{"formula": "AgLaTe₂", "sg": "No. 166", "xc": "r2SCAN+rVV10", "magnetic moment per atom [μB per atom]": 0.00}
{"formula": "Ca₂N₄SbSc", "sg": "No. 91", "xc": "r2SCAN+rVV10", "magnetic moment per atom [μB per atom]": 0.00}
{"formula": "Zn4Ta2O9", "sg": "P-3c1", "xc": "DFT (r2SCAN)", "magnetic moment per atom [μB per atom]": 0.00}
{"formula": "WTe", "sg": "P63/m", "xc": "r2SCAN+rVV10", "magnetic moment per atom [μB per atom]": 0.00}
{"formula": "BiLaMg₁₇O₂₀", "sg": "No. 11", "xc": "r2SCAN+U", "magnetic moment per atom [μB per atom]": 0.00}
{"formula": "Ca8Ge15MoO40", "sg": "Pm", "xc": "r2SCANh", "remark": "the magnetic order is undecided", "magnetic moment per atom [μB per atom]": 0.03}
{"formula": "As₃Ge₄Ru₃", "sg": "No. 229", "xc": "r2SCAN+rVV10", "magnetic moment per atom [μB per atom]": 0.00}
{"formula": "Bi₂O₄Sr", "sg": "No. 62", "xc": "r2SCAN+rVV10", "magnetic moment per atom [μB per atom]": 0.00}
{"formula": "S₄SeZr₃", "sg": "No. 166", "xc": "DFT (r2SCAN)", "magnetic moment per atom [μB per atom]": 0.00}
{"formula": "HMo₆Te₈", "sg": "No. 148", "xc": "DFT (r2SCAN)", "magnetic moment per atom [μB per atom]": 0.00}
{"formula": "Al₂MgN₄Sn", "sg": "No. 7", "xc": "r2SCAN+rVV10", "magnetic moment per atom [μB per atom]": 0.00}
{"formula": "IrZnAl2", "sg": "Fm-3m", "xc": "r2SCAN+rVV10", "magnetic moment per atom [μB per atom]": 0.00}
{"formula": "CuSc23Se24S24", "sg": "P1", "xc": "DFT (r2SCAN)", "magnetic moment per atom [μB per atom]": 0.00}
{"formula": "AsO", "sg": "No. 156", "xc": "r2SCAN+rVV10", "magnetic moment per atom [μB per atom]": 0.00}
{"formula": "In2WO4", "sg": "Fd-3m", "xc": "DFT (r2SCAN)", "magnetic moment per atom [μB per atom]": 0.00}
{"formula": "ErZn₂", "sg": "No. 74", "xc": "DFT (r2SCAN)", "remark": "4f moments left out", "magnetic moment per atom [μB per atom]": 0.00}
{"formula": "Cs₃Mo₂O₂₄S₆V", "sg": "No. 2", "xc": "r2SCAN+U", "remark": "the magnetic order is undecided", "magnetic moment per atom [μB per atom]": 0.22}
{"formula": "Cu₂Se₄SnSr", "sg": "No. 40", "xc": "DFT (r2SCAN)", "magnetic moment per atom [μB per atom]": 0.00}
{"formula": "coesite (O₂Si)", "sg": "No. 15", "xc": "DFT (r2SCAN)", "magnetic moment per atom [μB per atom]": 0.00}
{"formula": "NiPt₂V", "sg": "No. 139", "xc": "DFT (r2SCAN)", "magnetic moment per atom [μB per atom]": 0.00}
{"formula": "F₆InK₃", "sg": "No. 201", "xc": "DFT (r2SCAN)", "magnetic moment per atom [μB per atom]": 0.00}
{"formula": "Ba₂O₆TeZn", "sg": "No. 225", "xc": "DFT (r2SCAN)", "magnetic moment per atom [μB per atom]": 0.00}
{"formula": "KBa2CrTa2O9", "sg": "P-3m1", "xc": "DFT (r2SCAN)", "magnetic moment per atom [μB per atom]": 0.00}
{"formula": "P₁₆Ru₁₅Sr₈", "sg": "No. 115", "xc": "DFT (r2SCAN)", "magnetic moment per atom [μB per atom]": 0.00}
{"formula": "O₁₆Sc₄TeTi₄", "sg": "No. 2", "xc": "DFT (r2SCAN)", "magnetic moment per atom [μB per atom]": 0.00}
{"formula": "B₂Fe₃", "sg": "No. 127", "xc": "DFT (r2SCAN)", "magnetic moment per atom [μB per atom]": 1.44}
{"formula": "Cs₃InO₆", "sg": "No. 155", "xc": "DFT (r2SCAN)", "magnetic moment per atom [μB per atom]": 0.00}
{"formula": "BaCeN₃Ti", "sg": "No. 14", "xc": "DFT (r2SCAN)", "remark": "the magnetic order is undecided", "magnetic moment per atom [μB per atom]": 0.17}
{"formula": "GeSe₃Th", "sg": "No. 11", "xc": "r2SCAN+D4", "magnetic moment per atom [μB per atom]": 0.00}
{"formula": "MgTi3O7", "sg": "P-1", "xc": "DFT (r2SCAN)", "magnetic moment per atom [μB per atom]": 0.00}
{"formula": "O₁₀Ta₂TiV₂", "sg": "No. 113", "xc": "hybrid DFT (HSE06)", "remark": "the magnetic order is undecided", "magnetic moment per atom [μB per atom]": 0.00}
{"formula": "AgC₁₂Hf₁₆S₈", "sg": "No. 10", "xc": "DFT (r2SCAN)", "magnetic moment per atom [μB per atom]": 0.00}